Mg<sub>2</sub>CdS<sub>3</sub> (magnesium cadmium sulfide) [Fdd2, No. 43], cadmium on the magnesium site, 8a site at x = 0, y = 0, z = 0.5, growth conditions giving the lowest defect formation energy by r²SCAN with HSE06 band edges → energy of formation for net charge +2 with the electron chemical potential at the VBM 0.14 eV, energy of formation for net charge +1 with the electron chemical potential at the VBM -0.06 eV, energy of formation for net charge 0 with the electron chemical potential at the VBM -0.01 eV
Sr6YMn(BO3)6 [P-1, no. 2], (3 -1 0) slab, outermost layer 2 O, subsurface O, from the bulk band edges by r²SCAN+U → VBM depth below vacuum 5.05 eV
SrV(PO4)2 [C2/m], (101) surface, ending in 2 O over 2 O and P, from the bulk band edges by r²SCAN+U → VBM depth below vacuum 7.17 eV
LaNiIn<sub>4</sub> intermetallic [Cmcm, No. 63], (010) slab, terminated by a half layer of In, with In beneath by DFT (r2SCAN) → work function Φ 4.04 eV
rhombohedral B<sub>4</sub>C, neutral carbon-site vacancy, Wyckoff position 3a at (0, 0, 0), C-rich limit by DFT (r2SCAN) → formation energy without structural relaxation 1.73 eV, net magnetic moment change Δμ 0.0 Bohr magnetons
cubic perovskite SrGeO<sub>3</sub> by DFT (r2SCAN) → first-neighbor distance r(Ge–O) 1.90 angstrom, first-neighbor distance r(Sr–O) 2.69 angstrom
Ba4Hf3O10 [I4/mmm], (001) surface, ending in O over Ba, from the bulk band edges by DFT (r2SCAN) → VBM depth below vacuum 4.02 eV
Nb<sub>3</sub>Au<sub>2</sub> intermetallic [I4/mmm, No. 139], (101) slab, terminated by a half layer of Nb, with Au, Nb and Nb beneath by DFT (r2SCAN) → E<sub>surf</sub> 2.20 J m-2
Cu2TiTe3 [C2/m], interstitial Te, in the growth that favours it most by r²SCAN with HSE06 band edges (remark: further charges may be stable) → energy of formation for net charge 0 with the electron chemical potential at the VBM 2.10 eV
InAl<sub>2</sub>Sb<sub>3</sub> (indium aluminum antimonide) [Cc, No. 9], antimony on the aluminum site, crystallographic site 4a located at 0.0, 0.42, 1.0 by r²SCAN+rVV10 with HSE06 band edges → (−/2−) charge transition level above the VBM 1.57 eV, (−/2−) charge transition level below the CBM 0.04 eV
Ba<sub>2</sub>Ge (barium germanide) [Pnma, No. 62], self-trapped hole (STH) by DFT (r2SCAN) (remark: no self-trapped carrier was found) → energy gain upon self-trapping 0.00 eV
ordered Ge<sub>0.3125</sub>Si<sub>0.6875</sub>(010) surface [P1, No. 1], Ge-terminated, with Si and Si beneath, from the bulk band edges by DFT (r2SCAN) → EA 4.25 eV
orthorhombic MgGeN<sub>2</sub>, interstitial germanium by hybrid DFT (HSE06) → (0/−) charge transition level above the VBM 3.17 eV, (0/−) charge transition level below the CBM 0.97 eV
β-Si<sub>3</sub>N<sub>4</sub> [P6<sub>3</sub>/m, No. 176], complex of a substitutional boron impurity at the silicon site and a substitutional magnesium impurity at the silicon site by DFT (r2SCAN) (remark: the host may rearrange around B_Si–Mg_Si(+1)) → (+/0) charge transition level above the VBM -0.29 eV
AsTeSe4 [C2/m], (100) surface, ending in 2 Se over AsTe by r²SCAN+rVV10 → shift of the outer Se atoms toward the vacuum, relative to the slab midplane 0.00 angstrom
YZnAsO [P4/nmm, No. 129], neutral zinc-site vacancy, Zn-rich conditions by DFT (r2SCAN) → formation energy without structural relaxation 1.51 eV, net magnetic moment change Δμ 0.0 Bohr magnetons
Sr<sub>2</sub>Sn intermetallic [Pnma, No. 62], (100) slab, Sr-terminated, with Sr beneath, from the bulk band edges by hybrid DFT (HSE06) → VBM depth below vacuum 2.30 eV
roterbärite (BiCuPdSe<sub>3</sub>), self-trapped hole (STH) by DFT (r2SCAN) (remark: no self-trapped carrier was found) → energy gain upon self-trapping 0.00 eV
Zn2TiO4 [P4322], interstitial Zn by r²SCAN with HSE06 band edges (remark: further charges may be stable) → PL FWHM (300 K, hole capture, initial charge +1) 0.58 eV
MgCo<sub>2</sub>S<sub>4</sub> (magnesium cobalt sulfide) [Fd-3m, No. 227], (111) slab, terminated by a half layer of Co, with Mg beneath, from the bulk band edges by hybrid DFT (HSE06) → VBM depth below vacuum 4.57 eV
Ba<sub>2</sub>Cu<sub>2</sub>CrF<sub>12</sub> (barium copper chromium fluoride) [P-1, No. 2] by DFT (r2SCAN) → first-neighbor distance r(Cu–F) 1.85 angstrom, first-neighbor distance r(Cr–F) 1.86 angstrom, first-neighbor distance r(Ba–F) 2.70 angstrom
SrFe<sub>3</sub>O(PO<sub>4</sub>)<sub>3</sub>(100) surface [P2<sub>1</sub>/m, No. 11], O-terminated, with 2 O beneath, from the bulk band edges by hybrid DFT (HSE06) → VBM depth below vacuum 8.48 eV
Sc<sub>2</sub>TeO<sub>6</sub> [P4<sub>2</sub>/mnm, No. 136], substitutional antimony impurity at the tellurium site, at the defect's most favorable μ limit by r²SCAN with HSE06 band edges (remark: further charges may be stable) → formation energy with the Fermi level at midgap 0.38 eV
Ag<sub>2</sub>GeTeS<sub>2</sub>(100) surface [Imm2, No. 44], Ag<sub>2</sub>GeTeS<sub>2</sub>-terminated, with Ag<sub>2</sub>GeTeS<sub>2</sub> beneath by r²SCAN+rVV10 → E<sub>surf</sub> 0.41 J m-2